compound, symmetry, method, result
Sr4As2Se, Fd-3m, r2SCAN+rVV10, energy above hull 127 meV/atom; cohesive energy 3.90 eV/atom; density 3.57 g/cm³
MgZrIn2, P4/mmm, r2SCAN meta-GGA, plasma frequency 4.79 eV; rms Fermi velocity 7.97 ×10⁵ m/s; resistivity times mean free path 18.4 ×10⁻¹⁶ Ω m²; lowest plasma frequency 4.72 eV; highest plasma frequency 4.93 eV; resistivity times mean free path along best axis 18.2 ×10⁻¹⁶ Ω m²